anion-substituted wurtzite Al0.67Sc0.33N with 4.17 C and 4.17 O atoms per 100 anion sites, relaxed lattice parameters and positions (zero stress), one Al32Sc16C2N44O2 SQS, no configurational averaging by LDA → basal-plane static dielectric constant at fixed strain 9.97, static dielectric constant along c at fixed strain 15.05
wurtzite AlN with Sb on 4.17% of the cation sites, stress-free, one quasi-random Al46Sb2N48 cell by LDA → basal-plane static dielectric constant at fixed strain 8.88, static dielectric constant along c at fixed strain 12.06
Mg-Nb co-doped wurtzite GaN with 4.17% Mg and 2.08% Nb on the cation sites, relaxed lattice parameters and positions (zero stress), one Ga45Mg2NbN48 SQS, no configurational averaging by r²SCAN (remark: not checked against measurements) → basal-plane static dielectric constant at fixed strain 9.89, static dielectric constant along c at fixed strain 11.13
Zn-Ta co-doped wurtzite GaN with 8.33% Zn and 4.17% Ta on the cation sites, relaxed lattice parameters and positions (zero stress), one Ga42Zn4Ta2N48 SQS, no configurational averaging by HSE06 (remark: not checked against measurements) → basal-plane static dielectric constant at fixed strain 9.77, static dielectric constant along c at fixed strain 10.91
wurtzite GaN with La on 33.3% of the cation sites, (0001) film at +1% biaxial strain, one quasi-random Ga32La16N48 cell by LDA (remark: not checked against measurements) → basal-plane static dielectric constant at fixed strain 18.12, static dielectric constant along c at fixed strain 21.03
ZnO (wurtzite), Ca content 8.33% of cation sites, (0001)-oriented film at +3% biaxial strain, single Zn44Ca4O48 special quasirandom structure by r2SCAN+rVV10 (remark: not checked against measurements) → basal-plane static dielectric constant at fixed strain 9.17, static dielectric constant along c at fixed strain 10.84
Mg-Ge co-doped wurtzite GaN with 8.33% Mg and 8.33% Ge on the cation sites, relaxed lattice parameters and positions (zero stress), one Ga40Mg4Ge4N48 SQS, no configurational averaging by LDA (remark: not checked against measurements) → basal-plane static dielectric constant at fixed strain 9.83, static dielectric constant along c at fixed strain 10.88
Al0.67Sc0.33N (wurtzite), B content 16.7% of cation sites, (0001)-oriented film at -1% biaxial strain, single Al24Sc16B8N48 special quasirandom structure by GGA-PBEsol (remark: not checked against measurements) → basal-plane static dielectric constant at fixed strain 11.77, static dielectric constant along c at fixed strain 17.20
Mg-Zr co-doped wurtzite GaN with 16.7% Mg and 16.7% Zr on the cation sites, (0001)-oriented film at -2% biaxial strain, single Ga32Mg8Zr8N48 special quasirandom structure by r2SCAN+rVV10 (remark: not checked against measurements) → basal-plane static dielectric constant at fixed strain 10.40, static dielectric constant along c at fixed strain 12.44
wurtzite Al0.67Sc0.33N with Mg on 8.33% of the cation sites and O on 8.33% of the anion sites, relaxed lattice parameters and positions (zero stress), one Al28Sc16Mg4N44O4 SQS, no configurational averaging by HSE06 → basal-plane static dielectric constant at fixed strain 9.10, static dielectric constant along c at fixed strain 14.15
wurtzite AlN with Mg on 16.7% of the cation sites and Zr on 16.7% of the cation sites, (0001) film at +1% biaxial strain, one quasi-random Al32Mg8Zr8N48 cell by GGA-PBEsol (remark: not checked against measurements) → basal-plane static dielectric constant at fixed strain 10.16, static dielectric constant along c at fixed strain 14.56
wurtzite AlN with O on 6.25% of the anion sites and compensating vacancies on 2.08% of the cation sites, (0001) film at +3% biaxial strain, Al47N45O3 cell by r²SCAN (remark: not checked against measurements) → basal-plane static dielectric constant at fixed strain 8.10, static dielectric constant along c at fixed strain 10.22
Al0.83Sc0.17N (wurtzite), Y content 16.7% of cation sites, relaxed lattice parameters and positions (zero stress), one Al32Sc8Y8N48 SQS, no configurational averaging by r²SCAN → basal-plane static dielectric constant at fixed strain 10.06, static dielectric constant along c at fixed strain 13.01
wurtzite-phase Al0.75Sc0.25N in which 4.17% vacancies on the cation sublattice are compensated by 4.17% vacancies on the nitrogen sublattice, relaxed lattice parameters and positions (zero stress), one Al34Sc12N46 SQS, no configurational averaging by HSE06 → basal-plane static dielectric constant at fixed strain 8.88, static dielectric constant along c at fixed strain 14.39
Zn-Sn co-doped wurtzite GaN with 8.33% Zn and 8.33% Sn on the cation sites, relaxed lattice parameters and positions (zero stress), one Ga40Zn4Sn4N48 SQS, no configurational averaging by GGA-PBEsol (remark: not checked against measurements) → basal-plane static dielectric constant at fixed strain 10.92, static dielectric constant along c at fixed strain 12.40
Al0.75Sc0.25N (wurtzite), B content 4.17% of cation sites, relaxed lattice parameters and positions (zero stress), one Al34Sc12B2N48 SQS, no configurational averaging by r2SCAN+rVV10 → basal-plane static dielectric constant at fixed strain 9.49, static dielectric constant along c at fixed strain 12.73
GaN (wurtzite), In content 16.7% of cation sites, (0001)-oriented film at -3% biaxial strain, single Ga40In8N48 special quasirandom structure by r²SCAN (remark: not checked against measurements) → basal-plane static dielectric constant at fixed strain 9.42, static dielectric constant along c at fixed strain 10.91
Ga0.75Sc0.25N (wurtzite), B content 4.17% of cation sites, relaxed lattice parameters and positions (zero stress), one Ga34Sc12B2N48 SQS, no configurational averaging by HSE06 (remark: not checked against measurements) → basal-plane static dielectric constant at fixed strain 10.25, static dielectric constant along c at fixed strain 12.63
GaN (wurtzite), Nd content 25% of cation sites, relaxed lattice parameters and positions (zero stress), one Ga36Nd12N48 SQS, no configurational averaging by GGA-PBEsol (remark: not checked against measurements) → basal-plane static dielectric constant at fixed strain 13.19, static dielectric constant along c at fixed strain 15.69
Mg-Ti co-doped wurtzite GaN with 25% Mg and 25% Ti on the cation sites, relaxed lattice parameters and positions (zero stress), one Ga24Mg12Ti12N48 SQS, no configurational averaging by r²SCAN (remark: not checked against measurements) → basal-plane static dielectric constant at fixed strain 11.07, static dielectric constant along c at fixed strain 12.84
AlN (wurtzite), Er content 33.3% of cation sites, relaxed lattice parameters and positions (zero stress), one Al32Er16N48 SQS, no configurational averaging by r²SCAN → basal-plane static dielectric constant at fixed strain 9.83, static dielectric constant along c at fixed strain 12.87
wurtzite GaN with Gd on 8.33% of the cation sites, stress-free, one quasi-random Ga44Gd4N48 cell by r²SCAN (remark: not checked against measurements) → basal-plane static dielectric constant at fixed strain 10.29, static dielectric constant along c at fixed strain 11.71
wurtzite Zn0.67Mg0.33O with Ce on 4.17% of the cation sites and compensating vacancies on 4.17% of the cation sites, stress-free, one quasi-random Zn28Mg16Ce2O48 cell by LDA (remark: not checked against measurements) → basal-plane static dielectric constant at fixed strain 8.36, static dielectric constant along c at fixed strain 12.55
wurtzite Al0.75Sc0.25N with Ga on 8.33% of the cation sites, (0001) film at -3% biaxial strain, one quasi-random Al32Sc12Ga4N48 cell by r²SCAN (remark: not checked against measurements) → basal-plane static dielectric constant at fixed strain 8.93, static dielectric constant along c at fixed strain 10.69
wz-AlN with Y on 25% of all cation sites, added plane by plane to adjacent (0001) layers, variable-cell relaxation to zero stress, Al36Y12N48 supercell by r2SCAN+rVV10 (remark: the cell is held, and may deform if free) → basal-plane static dielectric constant at fixed strain 10.69, static dielectric constant along c at fixed strain 10.11
GaN (wurtzite), B content 16.7% of cation sites, (0001)-oriented film at +1% biaxial strain, single Ga40B8N48 special quasirandom structure by GGA-PBEsol (remark: not checked against measurements; linear only in small fields) → basal-plane static dielectric constant at fixed strain 10.85, static dielectric constant along c at fixed strain 12.25
Ca-Sn co-doped wurtzite AlN with 16.7% Ca and 16.7% Sn on the cation sites, relaxed lattice parameters and positions (zero stress), one Al32Ca8Sn8N48 SQS, no configurational averaging by r2SCAN+rVV10 → basal-plane static dielectric constant at fixed strain 9.48, static dielectric constant along c at fixed strain 11.15
AlN (wurtzite), In content 8.33% of cation sites, (0001)-oriented film at 0% biaxial strain, single Al44In4N48 special quasirandom structure by LDA (remark: not checked against measurements) → basal-plane static dielectric constant at fixed strain 8.37, static dielectric constant along c at fixed strain 9.83
ZnO (wurtzite), Ca content 25% of cation sites, (0001)-oriented film at +1% biaxial strain, single Zn36Ca12O48 special quasirandom structure by LDA (remark: not checked against measurements) → basal-plane static dielectric constant at fixed strain 8.74, static dielectric constant along c at fixed strain 11.03
Ca-Ti co-doped wurtzite AlN with 4.17% Ca and 4.17% Ti on the cation sites, relaxed lattice parameters and positions (zero stress), one Al44Ca2Ti2N48 SQS, no configurational averaging by LDA → basal-plane static dielectric constant at fixed strain 8.64, static dielectric constant along c at fixed strain 10.51
Ca-Si co-doped wurtzite AlN with 8.33% Ca and 8.33% Si on the cation sites, (0001)-oriented film at +1% biaxial strain, single Al40Ca4Si4N48 special quasirandom structure by r²SCAN (remark: not checked against measurements) → basal-plane static dielectric constant at fixed strain 8.62, static dielectric constant along c at fixed strain 10.14
BeO (wurtzite), Mg content 25% of cation sites, relaxed lattice parameters and positions (zero stress), one Be36Mg12O48 SQS, no configurational averaging by GGA-PBEsol (remark: not checked against measurements) → basal-plane static dielectric constant at fixed strain 7.75, static dielectric constant along c at fixed strain 9.46, ε∞ perpendicular to c 3.12, high-frequency dielectric constant parallel to the c axis 3.18